{"formula": "C2N2H5Cl", "sg": "Cmc21, orthorhombic", "xc": "rVV10", "me* [m0]": 2.27}